Calculated properties

Mg4RuIrGe2 (space group P-6m2) by r2SCAN => mean Bader effective charge Q_B of Mg 1.53 e, mean Bader effective charge Q_B of Ru -2.49 e, mean Bader effective charge Q_B of Ir -2.79 e, mean Bader effective charge Q_B of Ge -0.43 e
IrRh2Ni (space group #99) by r2SCAN => mean Bader effective charge Q_B of Ni 0.25 e, mean Bader effective charge Q_B of Rh -0.03 e, mean Bader effective charge Q_B of Ir -0.20 e